Simulation summary

The (100) surface of Pb3Sn2SeTe4 (space group I4/mmm) (4.5 Å film) was studied in MACE-MPA-0 (machine-learned potential), where its γ$_{surf}$ equals 0.13 J/m².
Within r²SCAN+SOC, LaN$_{2}$(010) (space group No. 15) (8.2 Å film) (remark: doubtful: it includes the strain energy of another functional's geometry) is found to have a γ$_{surf}$ of 1.10 J/m².
Sr$_{4}$Sn$_{2}$Bi$_{5}$(001) (space group No. 10) (9.9 Å film) was studied in MS0 (remark: doubtful: it includes the strain energy of another functional's geometry), where its γ$_{surf}$ equals 0.50 J/m².
RaSr$_{2}$F$_{6}$(100) (space group No. 139) (8.4 Å film) was studied in HSE, where its γ$_{surf}$ equals 0.45 J/m².
Within r²SCAN, the (001) surface of CaPd4Ge2 (space group P42/mnm) (9.6 Å film) is found to have a γ$_{surf}$ of 1.40 J/m².
Within GGA-PBEsol, Ta$_{3}$W$_{3}$Mo(11$\bar{2}$0) (space group No. 160) (9.0 Å film) is found to have a γ$_{surf}$ of 3.12 J/m².
NbVO$_{5}$(100) (space group No. 129) (16.9 Å film) was studied in GGA-PBEsol, where its γ$_{surf}$ equals 0.69 J/m².
WPd$_{4}$(10$\bar{1}$1) (space group No. 166) (7.1 Å film) was studied in HSE (remark: doubtful: it includes the strain energy of another functional's geometry), where its γ$_{surf}$ equals 1.89 J/m².
CoCu$_{8}$(001) (space group No. 139) (3.6 Å film) was studied in HSE12s (remark: doubtful: it includes the strain energy of another functional's geometry), where its γ$_{surf}$ equals 1.31 J/m².
Within r²SCAN, Co$_{4}$PtNi$_{4}$(110) (space group No. 139) (5.3 Å film) is found to have a γ$_{surf}$ of 2.62 J/m².
LiBaGaP$_{2}$(110) (space group No. 12) (7.6 Å film) was studied in HSE, where its γ$_{surf}$ equals 0.89 J/m².
Au$_{3}$Cu(10$\bar{1}$1) (space group No. 194) (10.1 Å film) was studied in r²SCAN, where its γ$_{surf}$ equals 1.06 J/m².
Ga$_{5}$PAs$_{3}$Sb(11$\bar{2}$0) (space group No. 160) (6.1 Å film) was studied in HSE (remark: doubtful: it includes the strain energy of another functional's geometry), where its γ$_{surf}$ equals 0.66 J/m².
BaRhZn$_{2}$(11$\bar{2}$0) (space group No. 160) (8.7 Å film) was studied in GGA-PBEsol, where its γ$_{surf}$ equals 0.87 J/m².
The (11-20) surface of CsPbTlBr6 (space group P312) (15.1 Å film) was studied in GGA-PBEsol, where its γ$_{surf}$ equals 0.07 J/m².
Within r²SCAN, MgCdZnSe$_{3}$(11$\bar{2}$0) (space group No. 156) (4.2 Å film) is found to have a γ$_{surf}$ of 0.35 J/m².
The (110) surface of Heusler TiPd2Sn (space group Fm-3m) (6.8 Å film) was studied in r²SCAN, where its γ$_{surf}$ equals 1.35 J/m².
BaPtZnIn(11$\bar{2}$0) (space group No. 160) (4.5 Å film) was studied in GGA-PBEsol, where its γ$_{surf}$ equals 0.76 J/m².
Within GGA-PBEsol, CaGa$_{2}$Al(001) (space group No. 62) (5.6 Å film) is found to have a γ$_{surf}$ of 0.94 J/m².
Re$_{3}$Ru(100) (space group No. 44) (5.5 Å film) was studied in GGA-PBEsol, where its γ$_{surf}$ equals 3.71 J/m².
Within r²SCAN, Au(0001) (9.8 Å film) is found to have a γ$_{surf}$ of 0.87 J/m². Experiment gives Au (fcc, Fm-3m) a mean surface energy of 1.4 J/m².
Within HSE, GaAlBAs$_{3}$(010) (space group No. 8) (9.4 Å film) is found to have a γ$_{surf}$ of 0.70 J/m².
Within GGA-PBEsol, the (001) surface of Ti2NbCo3 (space group Imma) (5.9 Å film) is found to have a γ$_{surf}$ of 2.49 J/m².
The (101) surface of Sr4IrAu (space group P4/mmm) (16.9 Å film) was studied in optPBE-vdW (remark: doubtful: it includes the strain energy of another functional's geometry), where its γ$_{surf}$ equals 0.47 J/m².